DFT results

* orthorhombic Zr$_6$FeCo$_5$ [Cmmm], (010) slab, thickness t = 20.0 Å: BEEF-vdW calculated energy band gap 0.00 eV
* Mg3ZnAl [C2/m], (100) surface, 10.4 Å film: r2SCAN calculated energy band gap 0.00 eV
* trigonal Mg$_4$TaNbO$_9$ [P3c1]: HSE06 calculated energy band gap 5.60 eV
* monoclinic Pt$_6$Ag$_5$ [C2/m]: HSE06 calculated energy band gap 0.00 eV
* tetragonal LaNi$_2$BiAs [P4/nmm], (100) slab, thickness t = 6.6 Å: HSE06 calculated energy band gap 0.00 eV
* orthorhombic WMn$_2$Si [Cmmm]: WC calculated energy band gap 0.00 eV
* SrSiV2O8 [P-3]: HSE06 calculated energy band gap 4.51 eV
* orthorhombic Ni$_3$P [Cmcm]: PBEsol calculated energy band gap 0.00 eV [measured: Ni3P (I-4): band gap 0 eV (a metal, no gap)]